DFT results

When neutral N<sub>i</sub> in orthorhombic Sr<sub>5</sub>Pd<sub>2</sub>Ag (Fmmm) (cell size N<sub>atoms</sub> = 32) is calculated with r2SCAN+D3(BJ)-ATM, the average DOS within approximately ±0.4 eV of the Fermi level is 0.530 states/eV per atom. We ran r2SCAN+rVV10 on orthorhombic Ni<sub>2</sub>Cu<sub>2</sub>Al<sub>2</sub>In (Amm2) and found that its average DOS within approximately ±0.4 eV of the Fermi level is 0.353 states/eV per atom. When Hf2GeSb (R3m) is calculated with HSE06, the average DOS within approximately ±0.4 eV of the Fermi level is 0.406 states/eV per atom. We ran AM05 on a neutral Sc-on-Cu antisite in ScCu2Al3 (P6/mmm) (36-atom cell) and found that its average DOS within approximately ±0.4 eV of the Fermi level is 0.414 states/eV per atom. We ran HSEsol on a neutral Rh vacancy in RhSn4 (C2/m) (30-atom cell) and found that its average DOS within approximately ±0.4 eV of the Fermi level is 0.358 states/eV per atom. When rhombohedral PtAg<sub>4</sub> (R-3m) is calculated with r2SCAN+SOC, the average DOS within approximately ±0.4 eV of the Fermi level is 0.321 states/eV per atom. We ran OFR2 on cubic TaRuCoZn (F-43m) and found that its average DOS within approximately ±0.4 eV of the Fermi level is 0.268 states/eV per atom. When L12 AuCu<sub>3</sub> (Pm-3m) is calculated with HISS, the average DOS within approximately ±0.4 eV of the Fermi level is 0.210 states/eV per atom.